Computed values

Q: What does r2SCAN+rVV10 give for Ac4AsTe3 (space group Cmmm)?
A: The crystallographic density Dx is 7.83 g/cc, the signed distance to the hull of all other phases (positive above) is 1 meV per atom, the cohesion energy is 5.03 eV atom⁻¹ and the N(EF) is 0.47 per eV per atom.

Q: What does r²SCAN give for filled skutterudite Fe4BaSb12?
A: The crystallographic density Dx is 7.63 g/cc, the signed distance to the hull of all other phases (positive above) is 49 meV per atom, the cohesion energy is 3.13 eV atom⁻¹ and the N(EF) is 0.33 per eV per atom.

Q: What does vdW-DF-cx give for SiSe (space group Cmc21)?
A: The crystallographic density Dx is 3.73 g/cc and the signed distance to the hull of all other phases (positive above) is 39 meV per atom.

Task: estimate the r²SCAN result for LuPtGe (space group Pnma).
Answer: crystallographic density Dx 13.25 g/cc, signed distance to the hull of all other phases (positive above) -81 meV per atom, cohesion energy 5.81 eV atom⁻¹ and N(EF) 0.34 per eV per atom

Task: estimate the r²SCAN result for Ir5NiLa8 (space group I-4).
Answer: crystallographic density Dx 9.78 g/cc, signed distance to the hull of all other phases (positive above) 7 meV per atom, cohesion energy 5.80 eV atom⁻¹ and N(EF) 0.52 per eV per atom

Q: What does r²SCAN give for Hf2PbC (space group P63/mmc)?
A: The crystallographic density Dx is 13.32 g/cc, the signed distance to the hull of all other phases (positive above) is -40 meV per atom, the cohesion energy is 6.51 eV atom⁻¹ and the N(EF) is 0.36 per eV per atom.

Task: estimate the r²SCAN result for InZnON (space group P3m1).
Answer: crystallographic density Dx 6.28 g/cc, signed distance to the hull of all other phases (positive above) 60 meV per atom and cohesion energy 3.68 eV atom⁻¹

Task: estimate the r2SCAN+rVV10 result for ThHf4N6 (space group Cmcm).
Answer: crystallographic density Dx 12.36 g/cc, signed distance to the hull of all other phases (positive above) -13 meV per atom, cohesion energy 7.63 eV atom⁻¹ and N(EF) 0.27 per eV per atom

Q: What does r2SCAN+rVV10 give for HgAg2GeTe3Se (space group Cm)?
A: The crystallographic density Dx is 6.60 g/cc, the signed distance to the hull of all other phases (positive above) is 27 meV per atom and the cohesion energy is 2.79 eV atom⁻¹.

Q: What does r²SCAN give for MnCaGe (space group P4/nmm)?
A: The crystallographic density Dx is 4.34 g/cc, the signed distance to the hull of all other phases (positive above) is -93 meV per atom and the cohesion energy is 3.68 eV atom⁻¹.

Task: estimate the r2SCAN+U result for VTiScO4 (space group P41).
Answer: crystallographic density Dx 4.23 g/cc

Q: What does r²SCAN give for ZrSc3O (space group Cm)?
A: The crystallographic density Dx is 4.19 g/cc, the signed distance to the hull of all other phases (positive above) is 34 meV per atom, the cohesion energy is 5.38 eV atom⁻¹ and the N(EF) is 0.59 per eV per atom.